Computed values

CdI2-type magnesium iodide, two-dimensional (2D) nanosheet, 2 ML | r²SCAN+D3(BJ) | ionization potential (IP): 6.72 eV
lithium thiophosphate (Li₃PS₄) in #121, (100) facet, 8.4 Å thin film | DFT-PBE | ionization potential (IP): 5.75 eV
BiSb3S3Te3, neutral S vacancy (next to 2 Bi and 1 Sb) in a sheet, 20-atom cell | HSE06@PBE (remark: doubtful) | ionization potential (IP): 5.08 eV
AlIn₂PAs₂(11-20) surface in #156, 8.4 Å thin film | HSEsol | ionization potential (IP): 5.65 eV
brookite titanium dioxide(010) surface, 9.2 Å thin film | PBE+U | ionization potential (IP): 7.80 eV [measured: TiO2 (phase not stated): ionisation energy = 7.3 eV]
beta-TaNO(001) surface, 7.7 Å thin film | DFT-PBE | ionization potential (IP): 6.87 eV
CdHgSeTe in P3m1, (11-20) surface, 4.5 Å film | DFT-r2SCAN | ionization potential (IP): 5.74 eV
Rb₅H₄Cl(001) surface in #139, 12.4 Å thin film | DFT-r2SCAN | ionization potential (IP): 3.77 eV